rhombohedral Al$_{2}$ScCON (space group R$\bar{3}$m)
functional: r2SCAN meta-GGA
mean onsite force constant of the scandium atoms: 229 N/m
mean onsite force constant of the aluminum atoms: 300 N/m
mean onsite force constant of the carbon atoms: 273 N/m
mean onsite force constant of the oxygen atoms: 220 N/m
mean onsite force constant of the nitrogen atoms: 309 N/m

monoclinic LaCO (space group C2/m)
functional: r2SCAN meta-GGA
mean onsite force constant of the lanthanum atoms: 191 N/m
mean onsite force constant of the carbon atoms: 474 N/m
mean onsite force constant of the oxygen atoms: 124 N/m

NaMn(SCN)3·3H2O (space group #147)
functional: r2SCAN+rVV10
mean onsite force constant of the sulfur atoms: 226 N/m

cubic zirconium oxysulfide (space group P2$_{1}$3)
functional: r2SCAN meta-GGA
mean onsite force constant of the zirconium atoms: 272 N/m
mean onsite force constant of the oxygen atoms: 198 N/m
mean onsite force constant of the sulfur atoms: 147 N/m

tetragonal NiMg$_{6}$CaO$_{8}$ (space group P4/mmm)
functional: r2SCAN+U
mean onsite force constant of the calcium atoms: 300 N/m
mean onsite force constant of the magnesium atoms: 164 N/m
mean onsite force constant of the nickel atoms: 164 N/m
mean onsite force constant of the oxygen atoms: 181 N/m

Co4B6O13 (space group I-43m)
functional: r2SCAN+U
mean onsite force constant of the cobalt atoms: 212 N/m
mean onsite force constant of the boron atoms: 501 N/m
mean onsite force constant of the oxygen atoms: 395 N/m

C15 Mo$_{2}$Zr
functional: r2SCAN meta-GGA
mean onsite force constant of the zirconium atoms: 153 N/m
mean onsite force constant of the molybdenum atoms: 206 N/m

orthorhombic SrGe$_{2}$B$_{2}$O$_{8}$ (space group Pnma)
functional: r2SCAN meta-GGA
mean onsite force constant of the strontium atoms: 108 N/m
mean onsite force constant of the germanium atoms: 625 N/m
mean onsite force constant of the boron atoms: 464 N/m
mean onsite force constant of the oxygen atoms: 341 N/m

spinel CdLu$_{2}$S$_{4}$
functional: r2SCAN meta-GGA
mean onsite force constant of the lutetium atoms: 144 N/m
mean onsite force constant of the cadmium atoms: 84 N/m
mean onsite force constant of the sulfur atoms: 119 N/m

RbHSO4 (space group P21/c)
functional: r2SCAN meta-GGA
mean onsite force constant of the rubidium atoms: 32 N/m
mean onsite force constant of the hydrogen atoms: 209 N/m
mean onsite force constant of the sulfur atoms: 1266 N/m
mean onsite force constant of the oxygen atoms: 396 N/m

cubic SnCr$_{4}$S$_{8}$ (space group F$\bar{4}$3m)
functional: r2SCAN meta-GGA
mean onsite force constant of the chromium atoms: 189 N/m
mean onsite force constant of the tin atoms: 208 N/m
mean onsite force constant of the sulfur atoms: 146 N/m

hexagonal KCs$_{2}$As (space group P6$_{3}$/mmc)
functional: r2SCAN+rVV10
mean onsite force constant of the cesium atoms: 24 N/m
mean onsite force constant of the potassium atoms: 24 N/m
mean onsite force constant of the arsenic atoms: 34 N/m

demicheleite-(Cl) (bismuth sulfochloride)
functional: r2SCAN+rVV10
mean onsite force constant of the bismuth atoms: 113 N/m
mean onsite force constant of the sulfur atoms: 121 N/m
mean onsite force constant of the chlorine atoms: 40 N/m

tetragonal IrEuSi$_{3}$ (space group I4mm)
functional: r2SCAN meta-GGA
mean onsite force constant of the europium atoms: 107 N/m
mean onsite force constant of the iridium atoms: 288 N/m
mean onsite force constant of the silicon atoms: 139 N/m

tetragonal Sc$_{2}$Gd$_{2}$BaO$_{7}$ (space group P4$_{2}$/mnm)
functional: r2SCAN meta-GGA
mean onsite force constant of the barium atoms: 105 N/m
mean onsite force constant of the gadolinium atoms: 211 N/m
mean onsite force constant of the scandium atoms: 285 N/m
mean onsite force constant of the oxygen atoms: 156 N/m

tetragonal BiGaPd$_{2}$Ti$_{2}$ (space group I$\bar{4}$2d)
functional: r2SCAN meta-GGA
mean onsite force constant of the titanium atoms: 130 N/m
mean onsite force constant of the palladium atoms: 161 N/m
mean onsite force constant of the gallium atoms: 112 N/m
mean onsite force constant of the bismuth atoms: 171 N/m